Calculated properties

Formula; Symmetry; System; Method; Remark; Result
gaseous AlH2(nPr); -; name: dihydrido(propyl)aluminium; G0W0@ωB97X-D3(BJ)//ωB97X-D3(BJ); not checked against measurements; "IE of occupied level 2, numbered from the top with degenerate levels merged 11.1 eV; IE of occupied level 3, numbered from the top with degenerate levels merged 12.3 eV; IE of occupied level 4, numbered from the top with degenerate levels merged 12.3 eV; IE of occupied level 5, numbered from the top with degenerate levels merged 13.1 eV; IE of occupied level 6, numbered from the top with degenerate levels merged 13.9 eV; IE of occupied level 7, numbered from the top with degenerate levels merged 14.1 eV"
Co-doped rocksalt ZnO with 8.33% of the cation sites substituted; -; zero stress, one Zn₄₄Co₄O₄₈ special quasirandom structure (SQS); r2SCAN+rVV10; the same calculation in HSE06 missed its lab check; calculated band gap (counting any defect levels) 0.68 eV
ZrSiO4; I41/amd; interstitial H, charge -1, C2h symmetry, local vibrational mode: the 2nd highest of 2, a bend or wag of H across its bonds to Si and Si; HSE06 at r2SCAN's lattice; -; harmonic frequency 1430 1/cm
monoclinic hafnium oxide; -; yttrium substituting for hafnium next to titanium substituting for hafnium, most stable geometry for each charge state; HSE; not checked against measurements; "relaxation volume (charge state -1, electron reservoir at the VBM) 2.9 Å³; relaxation volume of the defect with charge -1, electron chemical potential at the CBM 2.8 Å³; linear strain dependence of the formation energy under in-plane biaxial tension on (001), defect charge -1, Fermi level pinned at the valence band edge -33 meV/%; slope of defect formation energy vs. tensile strain, uniaxial stress along [100], charge -1, Fermi level at the valence band edge -50 meV/%"
amorphous multicomponent oxide with In, Ga and Zn cations in a mole ratio of 2:1:3; -; "O atom (bonded to 4 Zn; 2.64 Å from the defect) at interstitial H (charge -1; as H on metal; nearest metals Zn at 1.7 Å, Zn at 1.8 Å, Zn at 1.9 Å, Ga at 3.5 Å and In at 3.5 Å)"; r²SCAN; "such values missed their lab check; a learned potential made the glass; usually not the lowest form at this charge; includes a lasting rearrangement of the glass"; "NQCC C_Q for ¹⁷O 2.18 MHz; asymmetry ηQ of the quadrupole coupling tensor 0.80"
(111) face of bare platinum; -; ordered monolayer of the carboxylic acid C8H8O2 (R-COOH → RCOO* + ½ H2, R = benzyl), 5 × 10¹⁴ molecules/cm², 2 per cell; rev-vdW-DF2; "this kind of calculation missed its lab check; such changes were mostly too negative"; Φ_coated − Φ_uncoated -1.96 eV
Si dangling bond (Si₂O back-bonds) near the interface of SiO₂ with Si₀.₇₅Ge₀.₂₅(001) strained to the Si lattice; -; 0.7 Å into the Si0.75Ge0.25 from interface 2, total charge +1, reaction: Si-H → H in one of that atom's back bonds; HISS; "one path at one site in one model; the end is hardly a minimum; the same calculation in HSE06 missed its lab check"; FS energy w.r.t. neutral passivated site + h⁺ at E_VBM(Si₀.₇₅Ge₀.₂₅) 1.91 eV
OOH adsorbed on Ru(0001) precovered with 5.9 CH3 per nm²; -; 1.02 nm² cell; rev-vdW-DF2; an adsorbed state may be short-lived; "closest O(ads)–Ru(surf) contact 1.97 Å; intra-adsorbate O–O bond length 1.52 Å; O–H bond length in the adsorbate 0.98 Å"